## B4NP2As [Cm], (010) surface, 4.6 Å film
TM results
remark: doubtful: the gap is so narrow that the bands may be crossed or inverted
calculated band-gap energy: 0.11 eV

## hexagonal intermetallic Zn$_4$Al$_3$ [P6$_3$/m, #176]
HSEsol results
calculated band-gap energy: 0.00 eV

## Sr4Ca3Zn2 [C2/m], (010) surface, 8.5 Å film
PBEsol results
calculated band-gap energy: 0.00 eV

## trigonal intermetallic Y$_3$PdAg$_2$ [P$\bar{3}$m1, #164], (11$\bar{2}$0) face, 7.5 Å film
HSEsol results
calculated band-gap energy: 0.00 eV

## beta-SrHN, (001) face, 11.1 Å film
HSEsol results
calculated band-gap energy: 2.09 eV

## Ca$_2$ScO$_3$ (calcium scandium oxide), (001) film, about 10 Å thick ({110} on the underlying cubic axes)
HSE12s results
calculated band-gap energy: 0.00 eV

## SrSn$_2$Se$_3$ (strontium tin selenide), (010) film, about 11 Å thick (on the ordered crystal's own axes), with Te for the outermost Se
WC results
calculated band-gap energy: 0.57 eV

## monoclinic HfZr$_2$TiTe$_8$ (hafnium zirconium titanium telluride) [P2/m, #10]
vdW-DF-C09 results
calculated band-gap energy: 0.00 eV

## In4GaTe3Se2 [R-3m]
HISS results
calculated band-gap energy: 0.00 eV

## tetragonal SrMnSb$_2$ (strontium manganese antimonide) [P4/nmm, #129], (100) face, 4.4 Å film
SCAN+rVV10 results
remark: not the ground state
calculated band-gap energy: 0.00 eV

## tetragonal CaAgF$_4$ (calcium silver fluoride) [I4$_1$/a, #88]
OFR2 results
calculated band-gap energy: 0.00 eV

## orthorhombic Ni$_4$GeSi [Pmn2$_1$, #31], (100) face, 3.7 Å film
LDA results
calculated band-gap energy: 0.00 eV

## monoclinic intermetallic La$_4$Ir$_2$Rh [C2/m, #12], (110) face, 12.2 Å film
HSE12s results
calculated band-gap energy: 0.00 eV

## monoclinic mercury(II) sulfide [Cm, #8]
HSE06 results
calculated band-gap energy: 0.46 eV
experiment: HgS (cinnabar (alpha), P3121): band gap = 2.1 eV (direct)

## orthorhombic intermetallic Cu$_5$In [Cmmm, #65]
HSE06 results
calculated band-gap energy: 0.00 eV

## tetragonal intermetallic Ag$_8$Al [I4/mmm, #139], (001) face, 6.1 Å film
HISS results
calculated band-gap energy: 0.00 eV

## monoclinic WMo$_2$Se$_6$ (tungsten molybdenum selenide) [Cm, #8]
rev-vdW-DF2 results
calculated band-gap energy: 0.86 eV

## monoclinic intermetallic Ta$_2$WMo$_8$ [C2/m, #12]
HSE06 results
calculated band-gap energy: 0.00 eV

## WCo3 [I4/mmm]
optPBE-vdW results
calculated band-gap energy: 0.00 eV

## Zr4AgAu3Zn8 [Imm2]
HSEsol results
calculated band-gap energy: 0.00 eV

## HfTi5Ga6 [Immm]
HISS results
calculated band-gap energy: 0.00 eV

## orthorhombic intermetallic Pd$_6$CuAl$_2$ [Fmmm, #69], (001) face, 18.2 Å film
MS-B86bl results
calculated band-gap energy: 0.00 eV

## Pd$_6$Cu$_5$Ge (palladium copper germanide), (010) film, about 13 Å thick (on the ordered crystal's own axes), with Pt for the outermost Cu
HSE06 results
calculated band-gap energy: 0.00 eV

## monoclinic Sc$_2$CuGe$_2$ (scandium copper germanide) [C2/m, #12], (010) face, 8.1 Å film
PBEsol results
calculated band-gap energy: 0.00 eV